Simulation summary

1. NiGe64 (R-3m), interstitial H: DFT (r2SCAN) binding energy for single-H insertion -0.79 eV, relaxation volume of one H interstitial 4.3 Å³, change in total magnetization of the cell upon insertion of one H atom 1 Bohr magnetons
2. CaTlBi$_{2}$ (P4/mmm, #123), H interstitial defect: DFT (r2SCAN) binding energy for single-H insertion -0.83 eV, relaxation volume of one H interstitial 6.8 Å³, change in total magnetization of the cell upon insertion of one H atom 0.00 Bohr magnetons
3. SrAu3Ge (P4/nmm), interstitial H: DFT (r2SCAN) binding energy for single-H insertion -0.32 eV, relaxation volume of one H interstitial 4.7 Å³, change in total magnetization of the cell upon insertion of one H atom 0.00 Bohr magnetons
4. Y$_{5}$InTe$_{4}$ (Immm, #71), H interstitial defect: r2SCAN+rVV10 binding energy for single-H insertion 0.05 eV, relaxation volume of one H interstitial 1.4 Å³
5. Ti$_{8}$GeSi$_{7}$ (P$\bar{1}$, #2), H interstitial defect: DFT (r2SCAN) binding energy for single-H insertion -0.21 eV, relaxation volume of one H interstitial 1.0 Å³, change in total magnetization of the cell upon insertion of one H atom 0.00 Bohr magnetons
6. ErIrP (I41md), interstitial H: DFT (r2SCAN) (remark: 4f moments left out) binding energy for single-H insertion 0.20 eV, relaxation volume of one H interstitial 1.5 Å³, change in total magnetization of the cell upon insertion of one H atom 0.00 Bohr magnetons
7. NdPdSn (P$\bar{6}$2m, #189), H interstitial defect: BEEF-vdW (remark: 4f moments left out) binding energy for single-H insertion 0.20 eV, relaxation volume of one H interstitial 2.7 Å³, change in total magnetization of the cell upon insertion of one H atom 0.00 Bohr magnetons
8. ScHf$_{5}$N$_{6}$ (C2/m, #12), H interstitial defect: DFT-LDA binding energy for single-H insertion -1.36 eV, relaxation volume of one H interstitial 2.9 Å³, change in total magnetization of the cell upon insertion of one H atom 0.00 Bohr magnetons
9. MgPd$_{2}$ (Pnma, #62), H interstitial defect: DFT (r2SCAN) (remark: in a cell of 24 atoms) binding energy for single-H insertion 0.15 eV, relaxation volume of one H interstitial 3.6 Å³
10. BaCu$_{10}$P$_{4}$ (C2/m, #12), H interstitial defect: DFT (r2SCAN) binding energy for single-H insertion -0.11 eV, relaxation volume of one H interstitial 0.7 Å³, change in total magnetization of the cell upon insertion of one H atom 0.00 Bohr magnetons
11. Ta3AlC (Cmcm), interstitial H: DFT (r2SCAN) binding energy for single-H insertion 0.11 eV, relaxation volume of one H interstitial 1.6 Å³, change in total magnetization of the cell upon insertion of one H atom 0.00 Bohr magnetons
12. Ti2GeSi3 (Pmmn), interstitial H: DFT (r2SCAN) binding energy for single-H insertion -1.13 eV, relaxation volume of one H interstitial 5.5 Å³, change in total magnetization of the cell upon insertion of one H atom 0.00 Bohr magnetons
13. Mn$_{3}$Sn$_{2}$Ge (P6/mmm, #191), H interstitial defect: DFT (r2SCAN) binding energy for single-H insertion -0.37 eV, relaxation volume of one H interstitial 1.4 Å³, change in total magnetization of the cell upon insertion of one H atom 0.65 Bohr magnetons, decrease in total magnetic moment on adding one H atom -0.65 Bohr magnetons
14. WRh$_{5}$ (Cmmm, #65), H interstitial defect: DFT (r2SCAN) binding energy for single-H insertion -0.09 eV, relaxation volume of one H interstitial 2.5 Å³, change in total magnetization of the cell upon insertion of one H atom 0.00 Bohr magnetons
15. HfZr5N5 (C2/m), interstitial H: DFT (r2SCAN) (remark: in a cell of 22 atoms) binding energy for single-H insertion 0.62 eV, relaxation volume of one H interstitial -0.4 Å³
16. Mg14AlSb (P-6m2), interstitial H: DFT (r2SCAN) (remark: sensitive to the k-mesh) binding energy for single-H insertion -0.05 eV
17. Cd7ZnTe8 (F-43m), interstitial H: r2SCAN+rVV10 binding energy for single-H insertion -1.67 eV, relaxation volume of one H interstitial 17.7 Å³, change in total magnetization of the cell upon insertion of one H atom 1 Bohr magnetons
18. Fe$_{2}$CoSn (F$\bar{4}$3m, #216), H interstitial defect: DFT (r2SCAN) binding energy for single-H insertion -0.59 eV, relaxation volume of one H interstitial 4.1 Å³
19. monoclinic strontium aluminate, H interstitial defect: DFT (r2SCAN) binding energy for single-H insertion -2.23 eV, relaxation volume of one H interstitial 1.4 Å³, change in total magnetization of the cell upon insertion of one H atom 1 Bohr magnetons
20. TiPt$_{6}$Ga (P4/mmm, #123), H interstitial defect: BEEF-vdW binding energy for single-H insertion -0.79 eV, relaxation volume of one H interstitial 3.8 Å³, change in total magnetization of the cell upon insertion of one H atom 0.00 Bohr magnetons
21. orthorhombic CaNbO$_{3}$, H interstitial defect: DFT (r2SCAN) binding energy for single-H insertion -0.58 eV, relaxation volume of one H interstitial -0.8 Å³, change in total magnetization of the cell upon insertion of one H atom 1.18 Bohr magnetons
22. CaCuIn5 (P4/mmm), interstitial H: DFT (r2SCAN) (remark: sensitive to the k-mesh) binding energy for single-H insertion -0.65 eV
23. NbRuP (Pnma), interstitial H: DFT (r2SCAN) binding energy for single-H insertion -0.75 eV, relaxation volume of one H interstitial 2.3 Å³, change in total magnetization of the cell upon insertion of one H atom 0.00 Bohr magnetons
24. La$_{18}$Ni$_{12}$O$_{41}$ (Cm, #8), H interstitial defect: r2SCAN+U (remark: may include the filling of a band) binding energy for single-H insertion 0.52 eV
25. TaRu$_{3}$ (P$\bar{6}$m2, #187), H interstitial defect: DFT (r2SCAN) binding energy for single-H insertion 0.07 eV, relaxation volume of one H interstitial 1.9 Å³, change in total magnetization of the cell upon insertion of one H atom 0.00 Bohr magnetons